{"compound": "silicon (Si)", "system": "interstitial La (Laᵢ) diffusion, path: the lowest for long-range travel, charge +3", "method": "PBEsol", "remark": "a change of spin could lower the barrier; the same calculation in r2SCAN missed its lab check", "lowest principal value of the saddle's elastic dipole less the ground state's orientation average (positive if it expands the crystal) [eV]": -5.1, "middle principal value of the saddle's elastic dipole less the ground state's orientation average (positive if it expands the crystal) [eV]": -4.7, "highest principal value of the saddle's elastic dipole less the ground state's orientation average (positive if it expands the crystal) [eV]": 8.5}
{"compound": "α-aluminum oxide", "system": "V_Al-mediated Ga_Al diffusion, path: the lowest for long-range travel, charge -3", "method": "HSE06", "remark": "a rival form or path lies close; not checked against measurements", "lowest principal value of the saddle's elastic dipole less the ground state's orientation average (positive if it expands the crystal) [eV]": -1.1, "middle principal value of the saddle's elastic dipole less the ground state's orientation average (positive if it expands the crystal) [eV]": 6.5, "highest principal value of the saddle's elastic dipole less the ground state's orientation average (positive if it expands the crystal) [eV]": 19.6}
{"compound": "4H-silicon carbide", "system": "interstitial Zn (Znᵢ) diffusion, path: the lowest for long-range travel within one plane, charge 0", "method": "r2SCAN", "remark": "a rival form or path lies close; not checked against measurements", "lowest principal value of the saddle's elastic dipole less the ground state's orientation average (positive if it expands the crystal) [eV]": -5.0, "middle principal value of the saddle's elastic dipole less the ground state's orientation average (positive if it expands the crystal) [eV]": -4.7, "highest principal value of the saddle's elastic dipole less the ground state's orientation average (positive if it expands the crystal) [eV]": 9.3}
{"compound": "beta-silicon nitride", "system": "interstitial As (Asᵢ) diffusion, path: the lowest for long-range travel along one line, charge -1", "method": "PBEsol", "remark": "not checked against measurements", "lowest principal value of the saddle's elastic dipole less the ground state's orientation average (positive if it expands the crystal) [eV]": -11.6, "middle principal value of the saddle's elastic dipole less the ground state's orientation average (positive if it expands the crystal) [eV]": 1.0, "highest principal value of the saddle's elastic dipole less the ground state's orientation average (positive if it expands the crystal) [eV]": 3.9}
{"compound": "monoclinic hafnia", "space_group": "P2₁/c", "system": "interstitial W (Wᵢ) diffusion, path: the lowest for long-range travel along one line, charge +2", "method": "r2SCAN", "remark": "a change of spin could lower the barrier; a rival form or path lies close; a doubtful electronic state; not checked against measurements", "lowest principal value of the saddle's elastic dipole less the ground state's orientation average (positive if it expands the crystal) [eV]": 0.6, "middle principal value of the saddle's elastic dipole less the ground state's orientation average (positive if it expands the crystal) [eV]": 10.5, "highest principal value of the saddle's elastic dipole less the ground state's orientation average (positive if it expands the crystal) [eV]": 15.9}
{"compound": "aluminum nitride (AlN)", "system": "V_Al-mediated Ge_Al diffusion, path: the lowest for long-range travel within one plane, charge -2", "method": "r2SCAN", "remark": "a rival form or path lies close; not checked against measurements", "lowest principal value of the saddle's elastic dipole less the ground state's orientation average (positive if it expands the crystal) [eV]": -12.4, "middle principal value of the saddle's elastic dipole less the ground state's orientation average (positive if it expands the crystal) [eV]": 0.2, "highest principal value of the saddle's elastic dipole less the ground state's orientation average (positive if it expands the crystal) [eV]": 6.1}
{"compound": "gallium(III) nitride (GaN)", "system": "interstitial Na (Naᵢ) diffusion, path: the lowest for long-range travel along one line, charge +1", "method": "r2SCAN", "remark": "not checked against measurements", "lowest principal value of the saddle's elastic dipole less the ground state's orientation average (positive if it expands the crystal) [eV]": -2.0, "middle principal value of the saddle's elastic dipole less the ground state's orientation average (positive if it expands the crystal) [eV]": 9.8, "highest principal value of the saddle's elastic dipole less the ground state's orientation average (positive if it expands the crystal) [eV]": 9.8}
{"compound": "gallium(III) arsenide (GaAs)", "system": "interstitial B (Bᵢ) diffusion, path: the lowest for long-range travel, charge -1", "method": "PBEsol", "remark": "a rival form or path lies close; the same calculation in r2SCAN missed its lab check", "lowest principal value of the saddle's elastic dipole less the ground state's orientation average (positive if it expands the crystal) [eV]": -0.1, "middle principal value of the saddle's elastic dipole less the ground state's orientation average (positive if it expands the crystal) [eV]": 0.1, "highest principal value of the saddle's elastic dipole less the ground state's orientation average (positive if it expands the crystal) [eV]": 3.5}
{"compound": "beta-Ga2O3", "space_group": "C2/m", "system": "Mn migration by the interstitial mechanism, path: the lowest for long-range travel along one line, charge +3", "method": "HSE06", "remark": "a rival form or path lies close; the supercell may bias an open shell's anisotropy; not checked against measurements", "lowest principal value of the saddle's elastic dipole less the ground state's orientation average (positive if it expands the crystal) [eV]": -5.0, "middle principal value of the saddle's elastic dipole less the ground state's orientation average (positive if it expands the crystal) [eV]": -2.1, "highest principal value of the saddle's elastic dipole less the ground state's orientation average (positive if it expands the crystal) [eV]": 2.7}
{"compound": "zinc(II) oxide (ZnO)", "system": "interstitial Co (Coᵢ) diffusion, path: the lowest for long-range travel within one plane, charge +2", "method": "r2SCAN", "remark": "a rival form or path lies close; the supercell may bias an open shell's anisotropy; a doubtful electronic state; not checked against measurements", "lowest principal value of the saddle's elastic dipole less the ground state's orientation average (positive if it expands the crystal) [eV]": 4.4, "middle principal value of the saddle's elastic dipole less the ground state's orientation average (positive if it expands the crystal) [eV]": 5.8, "highest principal value of the saddle's elastic dipole less the ground state's orientation average (positive if it expands the crystal) [eV]": 9.7}
{"compound": "low quartz (silicon dioxide)", "system": "interstitial Cr (Crᵢ) diffusion, path: the lowest for long-range travel along one line, charge +2", "method": "r2SCAN", "remark": "the supercell may bias an open shell's anisotropy; not checked against measurements", "lowest principal value of the saddle's elastic dipole less the ground state's orientation average (positive if it expands the crystal) [eV]": -0.5, "middle principal value of the saddle's elastic dipole less the ground state's orientation average (positive if it expands the crystal) [eV]": 0.5, "highest principal value of the saddle's elastic dipole less the ground state's orientation average (positive if it expands the crystal) [eV]": 2.6}
{"compound": "molybdenum (Mo)", "system": "interstitial N (Nᵢ) diffusion, path: the lowest for long-range travel", "method": "PBEsol", "remark": "this method missed its lab check", "lowest principal value of the saddle's elastic dipole less the ground state's orientation average (positive if it expands the crystal) [eV]": -2.2, "middle principal value of the saddle's elastic dipole less the ground state's orientation average (positive if it expands the crystal) [eV]": 5.0, "highest principal value of the saddle's elastic dipole less the ground state's orientation average (positive if it expands the crystal) [eV]": 5.0}